Calculated properties

Tl3(SeO4)F (space group P-43m) was studied in r²SCAN, where its O NQR frequency ν_NQR (highest line) equals 3.13 MHz and its main component Vzz of the EFG tensor at F equals 0.00 ×10²¹ V/m².
NaEuCoH6 (space group F-43m, cubic) was studied in r²SCAN, where its H NQR frequency ν_NQR (highest line) equals 0.051 MHz.